## La₂ScAg₃ (space group P4/mmm)
r²SCAN results
⟨V_Bader⟩(La): 24.8 Å^3
⟨V_Bader⟩(Sc): 12.6 Å^3
⟨V_Bader⟩(Ag): 28.9 Å^3

## Ca₂NiRhSn₂ (space group Pmc2₁)
r²SCAN results
⟨V_Bader⟩(Ca): 14.0 Å^3
⟨V_Bader⟩(Ni): 20.4 Å^3
⟨V_Bader⟩(Rh): 26.2 Å^3
⟨V_Bader⟩(Sn): 26.7 Å^3

## Cr₃MnRh₄ (space group I4/mmm)
r²SCAN results
⟨V_Bader⟩(Cr): 10.4 Å^3
⟨V_Bader⟩(Mn): 10.7 Å^3
⟨V_Bader⟩(Rh): 16.8 Å^3

## Ca₂Pd₆As₂P₃ (space group I4/mmm)
r²SCAN results
⟨V_Bader⟩(Ca): 13.2 Å^3
⟨V_Bader⟩(Pd): 17.6 Å^3
⟨V_Bader⟩(As): 19.9 Å^3
⟨V_Bader⟩(P): 16.9 Å^3

## CaMnCoAs2 (space group Cm)
r²SCAN results
⟨V_Bader⟩(Ca): 14.6 Å^3
⟨V_Bader⟩(Mn): 12.8 Å^3
⟨V_Bader⟩(Co): 14.2 Å^3
⟨V_Bader⟩(As): 29.4 Å^3

## Y₃CuAl₃Sn₂ (space group P6̄2m)
r²SCAN results
⟨V_Bader⟩(Y): 16.7 Å^3
⟨V_Bader⟩(Cu): 22.1 Å^3
⟨V_Bader⟩(Al): 17.9 Å^3
⟨V_Bader⟩(Sn): 35.2 Å^3

## Ag₃InAl₂Se₆ (space group I4̄)
r2SCAN+rVV10 results
⟨V_Bader⟩(Ag): 23.3 Å^3
⟨V_Bader⟩(In): 20.7 Å^3
⟨V_Bader⟩(Al): 6.3 Å^3
⟨V_Bader⟩(Se): 33.5 Å^3

## Cs2Ce2PaSe6 (space group C2/m)
r2SCAN+rVV10 results
⟨V_Bader⟩(Cs): 39.5 Å^3
⟨V_Bader⟩(Ce): 21.6 Å^3
⟨V_Bader⟩(Pa): 21.6 Å^3
⟨V_Bader⟩(Se): 40.1 Å^3

## Zr3CoNi (space group C2/m)
r²SCAN results
⟨V_Bader⟩(Zr): 16.6 Å^3
⟨V_Bader⟩(Co): 19.3 Å^3
⟨V_Bader⟩(Ni): 19.7 Å^3

## Y5Co2 (space group C2/c)
r²SCAN results
⟨V_Bader⟩(Y): 21.8 Å^3
⟨V_Bader⟩(Co): 34.4 Å^3

## La₆AlSe₅ (space group C2/m)
r2SCAN+rVV10 results
⟨V_Bader⟩(La): 24.2 Å^3
⟨V_Bader⟩(Al): 36.5 Å^3
⟨V_Bader⟩(Se): 33.4 Å^3

## Sr₈In₂Ge (space group C2/m)
r²SCAN results
⟨V_Bader⟩(Sr): 28.1 Å^3
⟨V_Bader⟩(In): 73.3 Å^3
⟨V_Bader⟩(Ge): 65.5 Å^3

## Rb₃ThPu₂Se₆ (space group C2/m)
r2SCAN+rVV10 results
⟨V_Bader⟩(Rb): 28.7 Å^3
⟨V_Bader⟩(Th): 22.5 Å^3
⟨V_Bader⟩(Pu): 23.1 Å^3
⟨V_Bader⟩(Se): 38.7 Å^3

## Rb₅NpF₉ (space group Cmc2₁)
r2SCAN+U results
⟨V_Bader⟩(Rb): 25.2 Å^3
⟨V_Bader⟩(Np): 15.3 Å^3
⟨V_Bader⟩(F): 16.1 Å^3

## HfCuGe (space group P63/mmc)
r²SCAN results
⟨V_Bader⟩(Hf): 14.2 Å^3
⟨V_Bader⟩(Cu): 14.1 Å^3
⟨V_Bader⟩(Ge): 19.2 Å^3

## AgPdBr₅ (space group C2/c)
r2SCAN+rVV10 results
⟨V_Bader⟩(Ag): 19.1 Å^3
⟨V_Bader⟩(Pd): 15.3 Å^3
⟨V_Bader⟩(Br): 30.8 Å^3

## RbSrMgI5 (space group C2/c)
r2SCAN+rVV10 results
⟨V_Bader⟩(Rb): 31.9 Å^3
⟨V_Bader⟩(Sr): 20.6 Å^3
⟨V_Bader⟩(Mg): 7.2 Å^3
⟨V_Bader⟩(I): 60.2 Å^3

## CrSbS₃ (space group Pnma)
r2SCAN+rVV10 results
⟨V_Bader⟩(Cr): 9.8 Å^3
⟨V_Bader⟩(Sb): 21.2 Å^3
⟨V_Bader⟩(S): 23.6 Å^3

## Rh₆AuZn₅ (space group Immm)
r²SCAN results
⟨V_Bader⟩(Rh): 15.9 Å^3
⟨V_Bader⟩(Au): 16.6 Å^3
⟨V_Bader⟩(Zn): 10.6 Å^3

## Zr₂RuRh (space group P4/mmm)
r²SCAN results
⟨V_Bader⟩(Zr): 13.3 Å^3
⟨V_Bader⟩(Ru): 21.8 Å^3
⟨V_Bader⟩(Rh): 21.5 Å^3

## KInBr₃ (space group P3̄)
r2SCAN+rVV10 results
⟨V_Bader⟩(K): 22.2 Å^3
⟨V_Bader⟩(In): 21.0 Å^3
⟨V_Bader⟩(Br): 40.4 Å^3

## TiPdP (space group P6̄2m)
r²SCAN results
⟨V_Bader⟩(Ti): 10.2 Å^3
⟨V_Bader⟩(Pd): 16.3 Å^3
⟨V_Bader⟩(P): 16.7 Å^3

## SrInAs (space group Pnma)
r2SCAN+rVV10 results
⟨V_Bader⟩(Sr): 20.8 Å^3
⟨V_Bader⟩(In): 27.7 Å^3
⟨V_Bader⟩(As): 38.4 Å^3

## Sn₆PoSe₅ (space group C2/m)
r2SCAN+rVV10 results
⟨V_Bader⟩(Sn): 24.3 Å^3
⟨V_Bader⟩(Po): 37.5 Å^3
⟨V_Bader⟩(Se): 30.4 Å^3